{"compound": "bare Mo(110) surface", "system": "intact adsorbed SiMe2(NMe2)2, θ = 0.89 nm⁻²", "method": "r2SCAN on r2SCAN+rVV10 geometries", "remark": "at best metastable, as a reacted form is lower", "work function Φ of the adsorbate/substrate system [eV]": 2.88}
{"compound": "clean (110) surface of NiAl", "system": "intact adsorbed NMe3, θ = 1.08 nm⁻²", "method": "r2SCAN on r2SCAN+rVV10 geometries", "work function Φ of the adsorbate/substrate system [eV]": 3.53}